| Crystal | Space group | Case | Theory | Remark | Calculated band gap [eV] |
|---|---|---|---|---|---|
| YbGd2In3 | P-3m1 | - | LDA | - | 0.00 |
| Rb2HOCl | P21/m | (100) surface, 12.5 Å film | HSE06 | - | 4.51 |
| ZrRhZnIn | F-43m | (1 1 0)-oriented surface, thickness t = 9.1 Å | HSE06 | - | 0.00 |
| Cu4PbGeS4Se2 | Cm | - | LDA | - | 0.00 |
| Ag4SnSe5 | I4/m | - | r2SCAN | - | 0.00 |
| Hf4ZrC5 | I4/m | (1 1 0)-oriented surface, thickness t = 15.5 Å | HSEsol | - | 0.00 |
| Fe3Ir | - | (100)-oriented film, ~8 Å thick ({0001} of the parent hexagonal lattice) | LDA | doubtful | 0.00 |
| Zr2Pt2Ga | C2/c | - | HSE12 | - | 0.00 |